Crystal  Space group  Theory  Interband part of Im ε(ω) at a photon energy of 0.5 eV  Interband part of Im ε(ω) at a photon energy of 0.75 eV  Interband part of Im ε(ω) at a photon energy of 1 eV  Interband part of Im ε(ω) at a photon energy of 1.25 eV  Interband part of Im ε(ω) at a photon energy of 1.5 eV  Interband part of Im ε(ω) at a photon energy of 2 eV
AlAg2Ba  P63/mmc, #194  DFT-r2SCAN  30  27  21  14  11  8.8